DFT results

| compound | symmetry | system | theory | remark | result |
|---|---|---|---|---|---|
| Ga5Zr3 | Cmcm | r2SCAN-optimized geometry with lattice parameters b < a < c | r2SCAN + SOC | - | ρλ along the a axis at constant λ 25.0 ×10⁻¹⁶ Ω m²; ρ₀λ product along b (constant mean free path approximation) 24.8 ×10⁻¹⁶ Ω m²; c-axis ρ₀λ figure of merit in the constant-mean-free-path approximation 20.3 ×10⁻¹⁶ Ω m²; ρλ (constant λ, from direction-averaged σ) 23.2 ×10⁻¹⁶ Ω m² |
| B6Ta5 | Cmmm | r²SCAN geometry, a < c < b setting | r2SCAN | - | ρλ along the a axis at constant λ 11.9 ×10⁻¹⁶ Ω m²; ρ₀λ product along b (constant mean free path approximation) 13.0 ×10⁻¹⁶ Ω m²; c-axis ρ₀λ figure of merit in the constant-mean-free-path approximation 13.8 ×10⁻¹⁶ Ω m²; ρλ (constant λ, from direction-averaged σ) 12.9 ×10⁻¹⁶ Ω m² |
| D011 Al3Ni | - | - | r2SCAN + SOC | not checked against measurements | ρλ along the a axis at constant λ 18.2 ×10⁻¹⁶ Ω m²; ρ₀λ product along b (constant mean free path approximation) 12.6 ×10⁻¹⁶ Ω m²; c-axis ρ₀λ figure of merit in the constant-mean-free-path approximation 16.1 ×10⁻¹⁶ Ω m²; direction-averaged ρ₀λ product (constant mean free path approximation) 15.3 ×10⁻¹⁶ Ω m² |
| Mo6Se8Sn | R-3 | structure optimized with r2SCAN | r2SCAN + SOC | - | ρλ along the a axis at constant λ 76.3 ×10⁻¹⁶ Ω m²; c-axis ρ₀λ figure of merit in the constant-mean-free-path approximation 51.3 ×10⁻¹⁶ Ω m²; ρλ (constant λ, from direction-averaged σ) 65.6 ×10⁻¹⁶ Ω m² |
| In2LaRh | Cmcm | r²SCAN geometry, a < c < b setting | r2SCAN | - | ρλ along the a axis at constant λ 22.1 ×10⁻¹⁶ Ω m²; ρ₀λ product along b (constant mean free path approximation) 20.8 ×10⁻¹⁶ Ω m²; c-axis ρ₀λ figure of merit in the constant-mean-free-path approximation 17.3 ×10⁻¹⁶ Ω m²; ρλ (constant λ, from direction-averaged σ) 19.9 ×10⁻¹⁶ Ω m² |
| alpha-MoSi2 | I4/mmm | - | RPBE | not checked against measurements | ρλ along the a axis at constant λ 62.0 ×10⁻¹⁶ Ω m²; c-axis ρ₀λ figure of merit in the constant-mean-free-path approximation 45.1 ×10⁻¹⁶ Ω m²; direction-averaged ρ₀λ product (constant mean free path approximation) 55.1 ×10⁻¹⁶ Ω m² |
| Cu2ScAl | Fm-3m | r2SCAN structure | LAK | - | ρ₀ × λ, isotropic constant electron mean free path 12.9 ×10⁻¹⁶ Ω m² |
| InPtY | P-62m | structure optimized with r2SCAN | HSE06 | - | ρλ along the a axis at constant λ 21.1 ×10⁻¹⁶ Ω m²; c-axis ρ₀λ figure of merit in the constant-mean-free-path approximation 9.44 ×10⁻¹⁶ Ω m²; ρλ (constant λ, from direction-averaged σ) 15.0 ×10⁻¹⁶ Ω m² |